* single N-for-O substitution in a low-density model of amorphous InGaZnO₄ at 5.53 g/cm³, mean over sites: HISS (remark: a learned potential made the glass; not checked against measurements, and a related check on crystals missed; a single hole may be bound too weakly) transition level below conduction band (+1/0) 1.37 eV, transition level below conduction band (0/-1) 1.14 eV, transition level above valence band (+1/0) 2.02 eV, transition level above valence band (0/-1) 2.26 eV